HSE06 ΔSCF on r2SCAN+rVV10 geometries gives an N atom (in C2H8NSi; bonded to 2 C and Si) of reacted SiH3(NMe2) (split into C2H8FNSi (with F from the slab, with no bond to the surface) and H (on Si)) on Si(100)-(2×1), with one F on each dimer atom (coverage 0.85 per nm²) (remark: its lab check passed, but had no case like this; other products may be lower) a N 1s binding energy (referenced to the vacuum level of the adsorbate-free surface, calibrated to one measured line) of 404.42 eV. HSE06 ΔSCF on r2SCAN+rVV10 geometries gives an N atom (in C10H24N3W; bonded to C and W, and to Hf of the surface) of the adsorbed product of the step O-H* + W(NtBu)2(NMe2)2 → O-W(NtBu)2(NMe2)* + HNMe2 on hydroxylated monoclinic HfO2(-111), with 2.3 terminal OH and 2.3 bridging OH per nm² (coverage 0.76 per nm²) (remark: its lab check passed, but had no case like this; the product may have lower forms) a N 1s binding energy (referenced to the vacuum level of the adsorbate-free surface, calibrated to one measured line) of 401.97 eV. PBEsol ΔSCF on r2SCAN+rVV10 geometries gives an N atom (bonded to 2 C and Si) of intact adsorbed SiH3(NiPr2) on pristine β-Si3N4(0001) (surface concentration Γ = 0.67 nm⁻²) (remark: its lab check passed, but had no case like this; the surface is metastable, as it has a lower form; at best metastable, as a reacted form is lower) a N 1s binding energy (referenced to the vacuum level of the adsorbate-free surface, calibrated to one measured line) of 404.95 eV and a ΔBE(N 1s) vs. the substrate peak of 2.14 eV. PBEsol ΔSCF on r2SCAN+rVV10 geometries predicts that a surface N atom (bonded to 2 H and Si, and to Hf of the adsorbate; level with the adsorbate-free surface's top heavy atom) beside intact adsorbed HfCl4 on NH2-terminated α-cristobalite SiO2(101) (4.9 NH2/nm²) (surface concentration Γ = 0.61 nm⁻²) (remark: its lab check passed, but had no case like this; one of several forms of this termination; the surface is metastable, as it has a lower form) has a N 1s binding energy (referenced to the vacuum level of the adsorbate-free surface, calibrated to one measured line) of 403.87 eV. r2SCAN ΔSCF on r2SCAN+rVV10 geometries gives a surface N atom (bonded to 2 H and Al, and to W of the adsorbate; donating an H bond to N; 0.2 Å above the adsorbate-free surface's top heavy atom) beside reacted WF6 (split into F5H2NW (with NH2 from the slab, on N) and F (on Al)) on AlN(10-10), with one NH2 on each top Al and one H on each top N (coverage 1.08 per nm²) (remark: its lab check passed, but had no case like this; other products may be lower) a N 1s binding energy (referenced to the vacuum level of the adsorbate-free surface, calibrated to one measured line) of 402.59 eV, a ΔBE(N 1s) vs. the substrate peak of 1.72 eV, an initial-state N 1s chemical shift referenced to the substrate signal of 1.00 eV and a final-state contribution to the N 1s core-level shift relative to the substrate peak of 0.72 eV. r2SCAN ΔSCF on r2SCAN+rVV10 geometries predicts that an N atom (in C11H24HfN3, which has no bond to the surface; bonded to 2 C and Hf; one of 2 alike) of reacted HfCp(NMe2)3 (turned into C11H24HfN3 (with H from the slab, with no bond to the surface)) on TiN(111), with a full layer of O in the places of the next N, and H on one O in three (coverage 0.62 per nm²) (remark: its lab check passed, but had no case like this; an idealized termination; other products may be lower; the hole is probably overscreened in this small cell; a charge-transfer final state, so the main line may lie higher) has a binding energy of the N 1s photoemission line (zero at the Fermi level, calibrated using one measured line) of 399.72 eV, a ΔBE(N 1s) vs. the substrate peak of 2.50 eV and a final-state contribution to the N 1s core-level shift relative to the substrate peak of 1.56 eV. RPBE ΔSCF on r2SCAN+rVV10 geometries predicts that an N atom (bonded to 2 C and Si, and to Al of the surface) of intact adsorbed SiMe2(NMe2)2 on clean Al(111) surface (surface concentration Γ = 0.91 nm⁻²) (remark: its lab check passed, but had no case like this; the hole is probably overscreened in this small cell) has a binding energy of the N 1s photoemission line (zero at the Fermi level, calibrated using one measured line) of 400.03 eV. r2SCAN ΔSCF on r2SCAN+rVV10 geometries predicts that an N atom (bonded to C and W, and to Ru of the surface) of intact adsorbed W(NtBu)2(NMe2)2 on clean Ru(0001) surface (surface concentration Γ = 0.63 nm⁻²) (remark: its lab check passed, but had no case like this; partly dissociated, with a bond stretched by over 18%; at best metastable, as a reacted form is lower) has a binding energy of the N 1s photoemission line (zero at the Fermi level, calibrated using one measured line) of 397.05 eV. HSE06 ΔSCF gives an N atom (bonded to 3 Ge at 1.82 to 1.88 Å; 3.7 Å from the defect's centre; 0.9 Å into the amorphous GeO2 from the interface) at a Ge dangling bond (backed by three Ge) (charge 0; spin moment 1 μB; 0.9 Å into the Ge from the interface) in a stack of nitrided GeO2 on (001) germanium (remark: atoms' shifts narrowly missed their lab check; one small model of the interface; the mean of any spin-split line) a Ge-VBM-referenced N 1s binding energy Eb with single-line calibration to experiment of 397.55 eV. PBEsol ΔSCF on r2SCAN+rVV10 geometries predicts that an N atom (bonded to C and N, and to Co of the surface) of intact adsorbed 1,2,4-triazole on bare Co(0001) (coverage 1.19 per nm²) (remark: its lab check passed, but had no case like this) has a binding energy of the N 1s photoemission line (zero at the Fermi level, calibrated using one measured line) of 400.28 eV. HSE06 ΔSCF on r2SCAN+rVV10 geometries predicts that an N atom (in C2H6N; bonded to 2 C, and to Ga of the surface) of the adsorbed product of the step Hf(NMe2)3* → Hf(NMe2)2* + NMe2* (earlier: Hf(NMe2)4 dissociates at its bond to NMe2) on bare a-InGaZnO4 surface (surface concentration Γ = 0.86 nm⁻²) (remark: its lab check passed, but had no case like this; one small patch, and a learned potential made the glass; the product may have lower forms) has a N 1s binding energy (referenced to the vacuum level of the adsorbate-free surface, calibrated to one measured line) of 403.59 eV. r2SCAN ΔSCF on r2SCAN+rVV10 geometries gives a surface N atom (bonded to H and 3 Ta, and to Ta of the adsorbate; 0.1 Å above the adsorbate-free surface's top heavy atom; one of 2 alike) beside the adsorbed product of the step N-TaCl4* + H → N-TaCl3* + HCl (earlier: TaCl5 binds at N-H and loses Cl as HCl) on θ-TaN(0001), with a full layer of NH in the places of the next N (surface concentration Γ = 1.12 nm⁻²) (remark: its lab check passed, but had no case like this; an idealized termination; the program warned about the relaxation's electronic state; the slab is probably too thin, so it may be 0.4 eV off; the product may have lower forms) a binding energy of the N 1s photoemission line (zero at the Fermi level, calibrated using one measured line) of 397.40 eV, a ΔBE(N 1s) vs. the substrate peak of -0.50 eV, an initial-state N 1s chemical shift referenced to the substrate signal of -0.82 eV and a final-state contribution to the N 1s core-level shift relative to the substrate peak of 0.32 eV. PBEsol ΔSCF on r2SCAN+rVV10 geometries gives an N atom (bonded to 2 H and N, and to Zr of the surface) of intact adsorbed N2H4 on bare monoclinic ZrO2(-111) (coverage 0.75 per nm²) (remark: its lab check passed, but had no case like this) a N 1s binding energy (referenced to the vacuum level of the adsorbate-free surface, calibrated to one measured line) of 406.80 eV. r2SCAN ΔSCF on r2SCAN+rVV10 geometries predicts that an N atom (in C4H13N2Si; bonded to 2 C and Si) of the adsorbed product of the step SiH(NMe2)3 → SiH(NMe2)2* + NMe2* on adsorbate-free wurtzite-type ZnO(10-10) (surface concentration Γ = 0.75 nm⁻²) (remark: its lab check passed, but had no case like this; the product may have lower forms) has a N 1s binding energy (referenced to the vacuum level of the adsorbate-free surface, calibrated to one measured line) of 404.54 eV. r2SCAN ΔSCF on r2SCAN+rVV10 geometries gives an N atom (bonded to 2 C and Hf) of intact adsorbed HfCp(NMe2)3 on bare NiSi(010), in the setting Pnma, whose b is the shortest axis (coverage 0.44 per nm²) (remark: its lab check passed, but had no case like this; the thin slab distorts; the surface is metastable, as it has a lower form) a binding energy of the N 1s photoemission line (zero at the Fermi level, calibrated using one measured line) of 398.13 eV. r2SCAN ΔSCF on r2SCAN+rVV10 geometries gives an N atom (bonded to H, C and Si, and to Si of the surface) of intact adsorbed SiH2(NHtBu)2 on clean C54-TiSi2(001) (surface concentration Γ = 0.64 nm⁻²) (remark: its lab check passed, but had no case like this; the thin slab distorts; the surface is metastable, as it has a lower form; at best metastable, as a reacted form is lower) a binding energy of the N 1s photoemission line (zero at the Fermi level, calibrated using one measured line) of 399.14 eV. r2SCAN ΔSCF on r2SCAN+rVV10 geometries gives an N atom (in C6H8N, which has no bond to the surface; bonded to 3 H and C; donating 3 H bonds to O) of reacted aniline (turned into C6H8N (with H from the slab, with no bond to the surface)) on OH-terminated α-Al2O3(0001) with terminal and bridging OH densities of 5.1 and 5.1 nm⁻², respectively (surface concentration Γ = 0.73 nm⁻²) (remark: other products may be lower) a N 1s binding energy (referenced to the vacuum level of the adsorbate-free surface, calibrated to one measured line) of 406.85 eV. PBEsol ΔSCF on HSE06 geometries predicts that an added N atom (bonded to 1 Si at 1.70 Å, 2 Zn at 1.93 to 2.10 Å and 1 In at 2.12 Å; 0.3 Å into the amorphous InGaZnO4 from the interface) at an O vacancy with 2 N in place of 2 O beside it (charge +5; spin moment 1 μB; 1.4 Å into the amorphous InGaZnO4 from the interface) in a stack of a-SiO2 on a-InGaZnO4 (remark: atoms' shifts narrowly missed their lab check; one small model of the interface; the mean of any spin-split line; includes a wider rearrangement of the stack; an unsure alignment; atoms move off their sites; the defect has rebonded away from its first site) has a N 1s core-level binding energy referenced to the a-InGaZnO4 VBM (calibrated against one experimental line) of 395.52 eV. PBEsol ΔSCF on r2SCAN geometries predicts that an N atom (bonded to 3 Ti at 2.07 to 2.24 Å and 2 Hf at 2.09 to 2.23 Å; 0.0 Å from the defect's centre; 1.5 Å outside the electrode's outer plane that the polarization points towards) at an O vacancy (1.5 Å outside the electrode's outer plane that the polarization points towards) in a stack of TiN(111)/o-Hf0.5Zr0.5O2/TiN(111) heterostructure with extra O at an areal density of 5.6 nm⁻² (remark: atoms' shifts narrowly missed their lab check; one small model of the interface; the oxide has a head-to-head domain wall; includes a wider rearrangement of the stack; atoms move off their sites) has a N 1s CEBE (zero at EF, scale calibrated to one measured line) of 397.39 eV, a N 1s core-level shift relative to the mean binding energy inside the defect-free electrode of 0.15 eV, a nitrogen 1s chemical shift excluding final-state screening, referred to the average photoemission line inside the electrode when the defect is not present of -0.09 eV and a core-hole relaxation part of the N 1s chemical shift with respect to the average line inside the electrode in the pristine structure of 0.24 eV. HSE06 ΔSCF on r2SCAN+rVV10 geometries gives a surface N atom (bonded to H and Si, and to C of the adsorbate; 1.2 Å below the adsorbate-free surface's top heavy atom) beside reacted CF3COOH (inserted into a surface Si-N bond) on amorphous Si2N2O slab with 1.7 NH2/nm², 3.4 OH/nm² and 3.4 NH/nm² on its surface (surface concentration Γ = 0.85 nm⁻²) (remark: its lab check passed, but had no case like this; one small patch, and a learned potential made the glass; the surface is metastable, as it has a lower form; other products may be lower) a N 1s binding energy (referenced to the vacuum level of the adsorbate-free surface, calibrated to one measured line) of 403.77 eV and a ΔBE(N 1s) vs. the substrate peak of 1.51 eV. r2SCAN ΔSCF gives an N atom (bonded to 5 Ta at 2.11 to 2.28 Å; 2.5 Å from the defect's centre; in the electrode's outer plane) at interstitial O (1.9 Å into the amorphous HfO2 from the electrode's outer plane) in a stack of TaN(001)–amorphous HfO2–TaN(001) junction with O added at an areal density of 4.8 nm⁻² (remark: atoms' shifts narrowly missed their lab check; one small model of the interface; the stack has a lower, rebuilt form; includes a wider rearrangement of the stack) a N 1s CEBE (zero at EF, scale calibrated to one measured line) of 397.60 eV and a N 1s core-level shift relative to the mean binding energy inside the defect-free electrode of -0.42 eV. r2SCAN ΔSCF on r2SCAN+rVV10 geometries predicts that an N atom (bonded to 2 C and Zr; N-C 1.45 to 1.46 Å, N-Zr 2.08 Å) of intact adsorbed Zr(NEtMe)4 on clean Cu(111) surface (surface concentration Γ = 0.67 nm⁻²) (remark: its lab check passed, but had no case like this; the hole is probably overscreened in this small cell; a charge-transfer final state, so the main line may lie higher) has a binding energy of the N 1s photoemission line (zero at the Fermi level, calibrated using one measured line) of 397.84 eV. HSE06 ΔSCF on r2SCAN+rVV10 geometries gives an N atom (bonded to 2 H and C, and to In of the surface; donating an H bond to O) of intact adsorbed aniline on clean bixbyite In2O3(111) surface (surface concentration Γ = 0.56 nm⁻²) a N 1s binding energy (referenced to the vacuum level of the adsorbate-free surface, calibrated to one measured line) of 405.45 eV. HSE06 ΔSCF on r2SCAN+rVV10 geometries predicts that an N atom (in C6H16HfN2; bonded to 2 C and Hf; one of 2 alike) of the adsorbed product of the step O-H* + O-Hf(NEtMe)3* → (O)2Hf(NEtMe)2* + HNEtMe (earlier: Hf(NEtMe)4 binds at O-H and loses NEtMe as HNEtMe) on a-Ta2O5 with OH coverage of 4.7 nm⁻² (surface concentration Γ = 0.79 nm⁻²) (remark: its lab check passed, but had no case like this; one small patch, and a learned potential made the glass; the surface is metastable, as it has a lower form; the product may have lower forms) has a N 1s binding energy (referenced to the vacuum level of the adsorbate-free surface, calibrated to one measured line) of 402.46 eV.